DFT results

monoclinic Cs6AlSb3 (cesium aluminum antimonide) [P2_1/m], substitutional germanium on the antimony site (GeSb) (8-fold site), 1 in 12 by HSE06 -> calculated maximum bandgap in the neighbourhood of the Fermi energy 1.050 eV, calculated occupied-unoccupied gap 1.050 eV, net spin magnetic moment per cell 1 μ_B, max. atomic spin moment ms 0.270 μ_B
rhombohedral TlAsTe2 [R3m], neutral tellurium antisite on the thallium site (TeTl), 28-atom cell, from the pure elements by SevenNet-l3i5 (machine-learned potential) -> defect formation enthalpy ΔHf 0.55 eV
Ga6PSb5 [Pmm2], Cd substituting for Ga (site 3 of 4), 1 in 24 by SOGGA11 (remark: doubtful: it includes the strain energy of another functional's geometry) -> substitutional energy 0.50 eV
orthorhombic HfTi5Ga6 intermetallic [Immm] by r2SCAN -> cell length a 3.995 Å, unit-cell parameter b 7.953 Å, unit-cell edge length c 12.01 Å
monoclinic MgPb3SnS5 (magnesium lead tin sulfide) [Cm], neutral native magnesium interstitial (Mg_i), 30-atom cell by HSE06 -> calculated maximum bandgap in the neighbourhood of the Fermi energy 0.940 eV, calculated occupied-unoccupied gap 0.940 eV
hexagonal NbRuGe (niobium ruthenium germanide) [P-6m2], (11-20)-oriented surface, 6.4 Å film by r2SCAN -> electronic density of states near the Fermi level (within about 0.2 eV) 0.886 states/eV per atom
tetragonal TiAg4 intermetallic [I4/m], (100)-oriented surface, 12.8 Å film by PBEsol (remark: doubtful: the average over energy may be far from the value at the Fermi level itself, and can even change the other way) -> electronic density of states near the Fermi level (within about 0.2 eV) 0.685 states/eV per atom
monoclinic NbMo3As6 (niobium molybdenum arsenide) [Cm] by HSE06 -> electronic density of states near the Fermi level (within about 0.4 eV) 0.324 states/eV per atom
trigonal MnFeCoNi intermetallic [P3m1], (11-20)-oriented surface, 3.7 Å film by HSE06 -> electronic density of states near the Fermi level (within about 0.2 eV) 0.186 states/eV per atom, spin polarization ratio near the Fermi energy 35.73 %, max. atomic spin moment ms 4.209 μ_B
tetragonal Fe2Ge3 (iron germanide) [P-4c2], neutral germanium vacancy (VGe) (5-fold site), 40-atom cell by r2SCAN (remark: doubtful) -> net spin magnetic moment per cell 4 μ_B, max. atomic spin moment ms 2.030 μ_B
rhombohedral RbK4CuSb2 (rubidium potassium copper antimonide) [R-3m], neutral oxygen at an interstitial site (O_i), 32-atom cell by HSE06 -> calculated maximum bandgap in the neighbourhood of the Fermi energy 1.400 eV, calculated occupied-unoccupied gap 1.400 eV
monoclinic Hf3Ti2C5 (hafnium titanium carbide) [C2/m], substitutional silver on the titanium site (AgTi), 1 in 6 by HSE06 -> electronic density of states near the Fermi level (within about 0.4 eV) 0.160 states/eV per atom
orthorhombic AuGaSe2 (gold gallium selenide) [Pna2_1], (100)-oriented surface, 10.1 Å film by r2SCAN (remark: doubtful: this method may have relaxed the cell to another structure than the given one) -> surface energy 0.29 J m⁻²
monoclinic HAlTeO5 [C2/c] by HSE06 -> formation energy from the elements -1.54 eV atom⁻¹
cubic Cu7Al intermetallic [Fm-3m] by PBEsol -> electronic density of states near the Fermi level (within about 0.4 eV) 0.292 states/eV per atom
Ti4Nb3 [P21/m] by r2SCAN -> electronic density of states near the Fermi level (within about 0.4 eV) 1.446 states/eV per atom